Relaxed structures from a DFT study of the reaction SiH3* → SiH2* + H* (further dissociation; following SiH3(NiPr2) → SiH3* + NiPr2*; the grafted Si is bonded to one O of the surface) on bare monoclinic HfO2(-111)

They can include metastable forms, forms that only their symmetry keeps from distorting, and reference structures, such as a clean host or a free molecule. Many lattices were held, and may come from another functional. Learned potentials proposed many of the starting structures, and made any amorphous part.

A slab (6 C, 17 H, 36 Hf, 1 N, 72 O and 1 Si atoms), relaxed in r2SCAN+rVV10 with the first 36 atoms held:
133
Lattice="11.8704 0 0 -4.9449 11.0328 0 0 0 25" pbc="T T F"
O 7.924 3.174 6
O 2.319 6.852 6
O -3.286 10.529 6
O 10.59 0.416 6.448
O 4.985 4.093 6.448
O -0.62 7.771 6.448
O 4.385 0.5 6.553
O -1.22 4.177 6.553
O 5.045 7.855 6.553
O 8.164 0.628 6.949
Hf 9.442 2.306 6.904
O 2.559 4.306 6.949
Hf 3.837 5.984 6.904
O -3.046 7.983 6.949
Hf -1.768 9.662 6.904
O 1.771 1.988 7.136
O 8.036 5.665 7.136
O 2.431 9.343 7.136
Hf 3.79 2.556 7.16
Hf -1.815 6.234 7.16
Hf 4.451 9.911 7.16
Hf 6.25 0.095 7.445
Hf 0.579 0.316 7.425
Hf 0.645 3.773 7.445
Hf 6.844 3.994 7.425
Hf 6.91 7.45 7.445
Hf 1.239 7.671 7.425
O 5.826 2.098 7.943
O 0.221 5.776 7.943
O 6.486 9.454 7.943
O -0.571 2.208 8.154
O 5.695 5.886 8.154
O 0.09 9.564 8.154
O 8.513 3.06 8.492
O 2.908 6.738 8.492
O -2.697 10.416 8.492
O 3.741 2.902 9.122
O -1.884 6.574 9.141
O 4.394 10.24 9.135
O 6.633 0.158 9.495
O 1.021 3.864 9.496
O 7.305 7.529 9.51
O 0.226 0.251 9.734
O 6.502 3.952 9.731
O 0.902 7.635 9.721
Hf 5.503 2.027 10.033
Hf 6.155 9.366 10.03
Hf -0.162 5.724 10.074
O 4.224 0.435 10.228
O -1.399 4.093 10.218
O 4.874 7.787 10.194
Hf -0.278 2.248 10.254
Hf 5.999 5.933 10.269
Hf 0.361 9.592 10.268
Hf 8.526 3.508 10.517
Hf 2.938 7.202 10.471
Hf -2.682 10.889 10.471
O 9.652 1.664 10.565
O 4.042 5.367 10.568
O -1.58 9.049 10.569
Hf 8.373 0.105 10.741
Hf 2.756 3.773 10.71
Hf -2.771 7.396 10.836
O 1.775 1.849 11.004
O 8.028 5.503 11.099
O 2.419 9.193 11.075
O 7.214 1.902 11.259
O 1.628 5.619 11.269
O -3.986 9.254 11.306
O 4.502 2.928 11.606
O 5.166 10.227 11.644
O -1.08 6.58 11.656
O -0.22 2.705 12.258
O 6.011 6.417 12.281
O 0.376 9.985 12.322
O 8.798 3.502 12.63
O 3.213 7.281 12.611
O -2.409 10.975 12.579
O 8.011 0 12.841
O 2.416 3.697 12.816
O -3.138 7.353 12.979
Hf 2.143 9.081 13.22
H 5.597 1.43 13.331
Hf 1.404 1.815 13.303
Hf 7.689 5.412 13.333
Hf 1.963 5.715 13.321
Hf -3.636 9.367 13.338
Hf 7.639 1.969 13.463
Hf 4.438 3.312 13.548
O 0.23 0.123 13.601
O 6.431 3.721 13.598
Hf 5.137 10.588 13.604
O 0.075 5.142 13.737
O 0.915 7.525 13.721
Hf -1.194 3.456 13.835
Hf -0.701 10.818 13.761
Hf 5.098 7.142 13.876
O 6.355 8.835 13.906
Hf -1.125 6.862 14.017
O 9.645 1.556 14.101
O 3.876 5.287 14.163
O 3.405 1.685 14.268
O 9.484 5.189 14.306
O 3.9 9.042 14.321
O -1.785 9.193 14.289
O 0.384 2.631 14.751
O 6.58 6.227 14.773
O 1.067 10.24 14.811
O 7.151 1.548 15.365
H -2.879 7.24 15.746
H 1.866 5.969 15.814
Si 6.599 0.188 16.027
N -0.843 6.912 16.034
H 0.711 4.694 16.304
H 1.57 8.284 16.379
C 1.201 5.615 16.622
C -2.183 7.109 16.603
H 9.266 4.985 16.764
H 2.71 10.505 16.773
H 5.425 0.473 16.898
H -1.956 9.249 16.904
C 0.224 6.723 17.01
C 1.021 8.001 17.281
C 9.153 5.891 17.362
C -2.318 8.375 17.45
H 1.875 5.389 17.454
H 8.09 6.021 17.583
H 0.372 8.834 17.556
H -3.364 8.538 17.727
H -0.233 6.406 17.959
H 1.748 7.847 18.086
H -2.19 5.757 18.311
H -1.744 8.283 18.377
